Simulation summary

tetragonal actinium molybdenum nitride (Ac3MoN5) in I4/mcm | r2SCAN meta-GGA | E_above_hull 0.0 meV per atom | cohesive energy per atom 5.79 eV atom⁻¹ | volumetric mass density 9.08 g/cm3 | formation energy per atom including spin-orbit coupling -1.324 eV atom⁻¹
tetragonal calcium lanthanum platinum germanide (CaLaPt5Ge2) in P4/mmm | r2SCAN meta-GGA | V/N 18.7 Å³/atom
tetragonal MgMn(SeO4)2 in I-4m2 | r2SCAN+U | mean net atomic charge of Mg from Bader analysis 1.81 e | mean net atomic charge of Mn from Bader analysis 1.66 e | mean net atomic charge of Se from Bader analysis 2.99 e | mean net atomic charge of O from Bader analysis -1.18 e
monoclinic barium yttrium molybdenum oxide (Ba2YMoO6) in C2/m | HSE06 hybrid DFT | maximum magnitude of the atomic-sphere moment μ(Mo) 0.49 μB
orthorhombic Ti-Ta-Al compound Ti3Ta2Al3 in Immm | r2SCAN meta-GGA | mean net atomic charge of Ti from Bader analysis 0.84 e | mean net atomic charge of Ta from Bader analysis -0.43 e | mean net atomic charge of Al from Bader analysis -0.55 e
rhombohedral Y-Ag-Al compound Y3AgAl8 in R3m | r2SCAN meta-GGA | real part of the dielectric function at 633 nm -2.5 | ε_2 at 633 nm 33
tetragonal europium platinum nitride (Eu2PtN2) in I4/mmm | r2SCAN meta-GGA | magnetic polarization J 1.71 T | spin polarization at E_F 98 %
orthorhombic Ag-Zn-In compound Ag7Zn5In in Imm2 | r2SCAN meta-GGA | interband imaginary permittivity ε″ at 0.5 eV 105 | interband imaginary permittivity ε″ at 0.75 eV 67 | interband imaginary permittivity ε″ at 1 eV 58 | interband imaginary permittivity ε″ at 1.25 eV 46 | interband imaginary permittivity ε″ at 1.5 eV 40 | interband imaginary permittivity ε″ at 2 eV 20